Calculated properties

In the lab, MnO2 (pyrolusite, P42/mnm) shows a band gap of 0.25 eV and a density of 5 g/cm³ (specific gravity). Within B3LYP, lambda-MnO2 is found to have a calculated least direct gap of 3.81 eV and a density of 4.35 g/cm³.
Within HSE06, LaNa3Br6 in P21/c is found to have a calculated least direct gap of 4.12 eV.